Calculated properties

exchange reaction Ti(CH3)Cl3(g) + AlH3(g) → TiH(CH3)Cl2(g) + AlH2Cl(g) by PW6B95-D3(BJ)//ωB97X-D3(BJ) (remark: not checked against measurements) => ΔH_rxn at 298 K 29.1 kJ/mol
the gas-phase reaction SiH3(NEt2) → SiH(NEt2) + H2 by PBE0-D3(BJ) => enthalpy of reaction at 298 K 155.2 kJ/mol, entropy of reaction at 298 K and 1 bar 112 J/(mol K)
gas-phase reaction Al(C2H5)2(EtCp) → AlH(C2H5)(EtCp) + C2H4 by r2SCAN+rVV10//PBE0-D3(BJ) (remark: the same calculation in ωB97M-V missed its lab check) => enthalpy of reaction at 298 K 121.4 kJ/mol
TiF4 + SiHCl3 → Ti(SiCl3)F3 + HF (silylation, gas phase) by PBE0-D3(BJ)//ωB97X-D3(BJ) (remark: not checked against measurements) => ΔH_rxn at 298 K 182.1 kJ/mol
exchange reaction Al(C2H5)3(g) + Si2H6(g) → AlH(C2H5)2(g) + CH3CH2SiH2SiH3(g) by PW6B95-D3(BJ)//ωB97X-D3(BJ) (remark: not checked against measurements) => ΔH_rxn at 298 K -2.4 kJ/mol
gas-phase reaction Si(CH3)3(OC(CH3)(CHC(CH3)(O))) → Hacac + Si(CH2)(CH3)2, Hacac: acetylacetone (enol) by ωB97M(2)//PBE0-D3(BJ) (remark: not checked against measurements) => enthalpy of reaction at 298 K 270.0 kJ/mol
gas-phase reaction RhCp(CO)2 → RhCp(CO) + CO by optB88-vdW//PBE0-D3(BJ) (remark: not checked against measurements; a ground state's spin is unsure) => enthalpy of reaction at 298 K 239.2 kJ/mol
gas-phase reaction Hf(NMe2)3(NEt2) → Hf(NHEt)(NMe2)3 + C2H4 by PBE0-D3(BJ) (remark: not checked against measurements) => enthalpy of reaction at 298 K 93.7 kJ/mol, entropy of reaction at 298 K and 1 bar 178 J/(mol K)
the gas-phase oxidative addition Rh(EtCp) + NH3 → RhH(EtCp)(NH2) by PW6B95-D3(BJ)//ωB97X-D3(BJ) (remark: the same calculation in ωB97M-V missed its lab check on transition metals' reaction enthalpies) => ΔH_rxn at 298 K -117.0 kJ/mol
gas-phase reaction RuBr3 + H2 → RuHBr2 + HBr by CCSD(T)//PBE0-D3(BJ) (remark: not checked against measurements; the program warned about an electronic state) => enthalpy of reaction at 298 K 13.2 kJ/mol
exchange reaction Al(C2H5)3(g) + SiH2Cl2(g) → Al(C2H5)2Cl(g) + SiH2ClCH2CH3(g) by PBE0-D3(BJ)//ωB97X-D3(BJ) (remark: not checked against measurements) => ΔH_rxn at 298 K -96.1 kJ/mol
gas-phase reaction SiH(NMe2)3 + NH3 → SiH(NH2)(NMe2)2 + HNMe2 by ωB97M(2)//PBE0-D3(BJ) (remark: not checked against measurements) => enthalpy of reaction at 298 K 5.4 kJ/mol
gas-phase reaction SiCl(CH3)3 + Si(O)(OSiH3)3 → SiCl(CH2)(CH3)2 + Si(OH)(OSiH3)3, second reactant: a molecular model of a non-bridging oxygen, which is an Si-O radical; surface modeled: silica by CCSD(T)//ωB97X-D3(BJ) (remark: not checked against measurements) => ΔH_rxn at 298 K -91.0 kJ/mol
gas-phase reaction Si(NEt2)4 → Si(NHEt)(NEt2)3 + C2H4 by r2SCAN-D4//PBE0-D3(BJ) (remark: not checked against measurements) => enthalpy of reaction at 298 K 75.9 kJ/mol
gas-phase oxidative addition of SiH2Cl2 to Ru(CO)4 to form Ru(SiH2Cl)Cl(CO)4 by r2SCAN-D4//ωB97X-D3(BJ) (remark: the same calculation in ωB97M-V missed its lab check on transition metals' reaction enthalpies) => ΔH_rxn at 298 K -81.7 kJ/mol
gas-phase reaction InMe2Cl + NH3 → InMe2(NH2) + HCl by ωB97M(2)//PBE0-D3(BJ) (remark: not checked against measurements) => enthalpy of reaction at 298 K 115.7 kJ/mol
gas-phase reaction Ti(OEt)4 → Ti(OH)(OEt)3 + C2H4 by CCSD(T)//PBE0-D3(BJ) (remark: not checked against measurements) => enthalpy of reaction at 298 K 59.0 kJ/mol
gas-phase reaction Si2H6 + H2O → SiH3(OH) + SiH4 by ωB97M-V//PBE0-D3(BJ) (remark: not checked against measurements) => enthalpy of reaction at 298 K -86.4 kJ/mol, ΔG (298 K, 1 bar) -86 kJ/mol, ΔG (500 K, 1 bar) -86 kJ/mol, ΔG (700 K, 1 bar) -85 kJ/mol
the gas-phase reaction Al(CH3CH(CH2)CH3)2F → AlH(CH3CH(CH2)CH3)F + CH3C(CH2)CH3 by ωB97M(2)//PBE0-D3(BJ) (remark: the same calculation in ωB97M-V missed its lab check) => enthalpy of reaction at 298 K 107.0 kJ/mol
gas-phase reaction TaMe5 + H2S → TaMe4(SH) + CH4 by r2SCAN-D4//PBE0-D3(BJ) (remark: not checked against measurements) => enthalpy of reaction at 298 K -129.9 kJ/mol
exchange reaction SiCl(CH3)3(g) + AlH3(g) → SiHCl(CH3)2(g) + AlH2(CH3)(g) by ωB97M-V//ωB97X-D3(BJ) (remark: not checked against measurements) => ΔH_rxn at 298 K 8.8 kJ/mol, molar Gibbs energy change on reaction at 100 °C and a pressure of 1 bar -4.5 kJ/mol, molar Gibbs energy change on reaction at 200 °C and a pressure of 1 bar -7.6 kJ/mol, molar Gibbs energy change on reaction at 300 °C and a pressure of 1 bar -10.7 kJ/mol, molar Gibbs energy change on reaction at 400 °C and a pressure of 1 bar -13.7 kJ/mol
the gas-phase reaction GeH3(tBu) → GeH2 + isobutane by CCSD(T)//PBE0-D3(BJ) (remark: not checked against measurements) => enthalpy of reaction at 298 K 133.0 kJ/mol
the gas-phase reaction AlH(CH3)F → Al(CH2)F + H2 by optB88-vdW//PBE0-D3(BJ) (remark: not checked against measurements) => enthalpy of reaction at 298 K 281.1 kJ/mol
gas-phase reaction HfCl3(NEt2) → HfCl3(NHEt) + C2H4 by PBE0-D3(BJ) (remark: not checked against measurements) => enthalpy of reaction at 298 K 94.5 kJ/mol, entropy of reaction at 298 K and 1 bar 171 J/(mol K)
gas-phase reaction HF → F + H by ωB97M-V//PBE0-D3(BJ) (remark: not checked against measurements) => enthalpy of reaction at 298 K 562.2 kJ/mol
the gas-phase reaction CH2NH → CHNH + H by RPBE//PBE0-D3(BJ) (remark: not checked against measurements) => enthalpy of reaction at 298 K 372.0 kJ/mol
gas-phase reaction Al(CH2CHCH2)(C2H5)2 → Al(CH2CHCH2) + CH3CH2CH2CH3 by r2SCAN-D4//PBE0-D3(BJ) (remark: not checked against measurements) => enthalpy of reaction at 298 K 112.0 kJ/mol
gas-phase oxidative addition of HCl to Mo(CO)5 to form MoHCl(CO)5 by CCSD(T)//ωB97X-D3(BJ) (remark: the same calculation in ωB97M-V missed its lab check on transition metals' reaction enthalpies) => ΔH_rxn at 298 K -78.3 kJ/mol
gas-phase reaction Al(CH3CH(CH3)O)(CH3)2 + Si(OH)2(OSiH3)2 → Al(OSi(OH)(OSiH3)2)(CH3CH(CH3)O)(CH3) + CH4, second reactant: a molecular model of a geminal silanol; surface modeled: silica by ωB97M-V//ωB97X-D3(BJ) (remark: not checked against measurements; the new group bends back onto the metal, which a surface may not allow) => ΔH_rxn at 298 K -178.8 kJ/mol, molar Gibbs energy change on reaction at 100 °C and a pressure of 1 bar -137.4 kJ/mol, molar Gibbs energy change on reaction at 200 °C and a pressure of 1 bar -127.0 kJ/mol, molar Gibbs energy change on reaction at 300 °C and a pressure of 1 bar -116.7 kJ/mol, molar Gibbs energy change on reaction at 400 °C and a pressure of 1 bar -106.3 kJ/mol
gas-phase reaction Si(CH3)3(NHSi(CH3)3) + HOSiH2OSiH2OH → Si(CH3)3(OSiH2OSiH2OH) + Si(CH3)3(NH2), second reactant: a molecular model of a pair of neighbouring silanols; surface modeled: silica by PBE0-D3(BJ)//ωB97X-D3(BJ) (remark: not checked against measurements) => ΔH_rxn at 298 K -54.6 kJ/mol
gas-phase reaction SeCl2 + H2O → SeCl(OH) + HCl by ωB97M-V//PBE0-D3(BJ) (remark: not checked against measurements) => enthalpy of reaction at 298 K 34.1 kJ/mol, ΔG (298 K, 1 bar) 34 kJ/mol, ΔG (500 K, 1 bar) 33 kJ/mol, ΔG (700 K, 1 bar) 32 kJ/mol
gas-phase reaction RuCp2 + SiH(OSiH3)3 → RuHCp + Si(OSiH3)3(cyclo[CHCHCHCHCH]), second reactant: a molecular model of a hydride; surface modeled: silica by PBE0-D3(BJ)//ωB97X-D3(BJ) (remark: not checked against measurements) => ΔH_rxn at 298 K 330.1 kJ/mol